Simulation summary

monoclinic CdAlSbS (Cc, no. 9); r2SCAN+rVV10 (remark: no self-trapped carrier was found); self-trapping energy for holes 0.00 eV
Ca3Bi2Sb (P63/mcm); r2SCAN+rVV10; frequency of the softest optical mode at the Brillouin-zone center 46 cm^-1; maximum phonon frequency ω_max at the Gamma point (no NAC) 190 cm^-1
hexagonal BaRh3Pb2 (P6/mmm, no. 191); r²SCAN; computed band gap 0.00 eV
orthorhombic Ca2NbO4Br (Pbcm, no. 57); DD-r2SCANH with spin-orbit coupling; computed band gap 6.02 eV
CaTi3O7 (Pnma); HSE; formation energy from the elements -3.18 eV per atom
Ga16PN15 (Im-3m); r2SCANh; computed SOC-corrected band gap 0.70 eV; calculated density 7.23 g cm⁻³; energy above the convex hull of competing phases 580 meV per atom
AlB2-type zirconium boride (P6/mmm, no. 191), (10-12) surface; r²SCAN; specific surface energy 3.54 J/m2
monoclinic Ag2In2SiS6 (Cc, no. 9); HSE; computed smallest valence-to-conduction band separation at the same k-point 2.09 eV; computed SOC-corrected band gap 2.09 eV [lab value: optical gap 2.0 eV (single crystal, 300 K), band gap 2.41 eV (monoclinic)]
triclinic BiTiNbO6 (P1, no. 1), (001) surface; band alignment (HSE06, as a correction to r2SCAN+rVV10) (remark: a learned potential puts a cut that couldn't be used 0.21 J/m² lower); limiting carrier injection barrier from rutile TiO2 (HSE06) -1.59 eV; HSE06 hole injection barrier from rutile TiO2 -1.59 eV; CBO with respect to rutile TiO2 (HSE06, lowest-energy surface) 1.90 eV
tetragonal Zr4ZnGa10Al (P4mm, no. 99); GGA-PBEsol; shear modulus 77 GPa; modulus of elasticity in tension 187 GPa
orthorhombic Cu2SnSe2S (Cmc21, no. 36), (010) surface; r²SCAN; specific surface energy 0.32 J/m2
ZrPtGe2 (P4/nmm), (103) surface; r²SCAN; specific surface energy 1.28 J/m2
KSr3Sn11ReO16 (P1); r²SCAN; magnetic moment per atom 0.00 Bohr magnetons per atom
trigonal La7RhTi8Sb8O48 (P312, no. 149); r2SCANh; computed band gap 2.90 eV
triclinic CuGe12Si16P3 (P1, no. 1); HSE06 with spin-orbit coupling where it matters, at 300 K; hole density-of-states effective mass (HSE06) 0.75 m0
Cs2NiAs2 (Cmcm); r²SCAN; magnetic moment per atom 0.00 Bohr magnetons per atom
tetragonal Be15MoO16 (I-42m, no. 121); r²SCAN; maximum atomic magnetic moment μ_max 1.90 μ_B; Js 0.00 T; energy advantage of parallel spin alignment over the best alternative arrangement -1.7 meV per magnetic atom
orthorhombic In10Si2O19 (Cmc21, no. 36); HSEsol; formation energy from the elements -1.80 eV per atom
AgIn2PSe2 (I-4m2); r2SCAN+rVV10; mean atomic volume 26.9 Å^3/atom
orthorhombic MgTa2N4 (Cmcm, no. 63), zinc interstitial; a hydrogen-like model (on r2SCAN's band mass) (remark: a hydrogen-like estimate); donor ionization energy 0.00 eV; deepest defect level measured from the nearest band edge 0.00 eV
monoclinic Li3Ni4SbO8 (C2/m, no. 12); r2SCAN+U; lowest energy change on exchanging the positions of two dissimilar atoms -0.08 eV
trigonal PdSb2O6 (P-31m, no. 162); r²SCAN; mean atomic volume 12.3 Å^3/atom
monoclinic Cu2SiS3 (Cc, no. 9), antimony-for-silicon substitution; r2SCAN, against HSE06's band edges; donor ionization energy 1.79 eV; energy of the defect's acceptor level (E_VBM = 0) 1.15 eV; deepest defect level measured from the nearest band edge 1.15 eV; defect luminescence band maximum 1.04 eV; classical capture barrier 1.01 eV
monoclinic SrScF5 (C2/c, no. 15), (11-1) surface; r²SCAN; specific surface energy 0.55 J/m2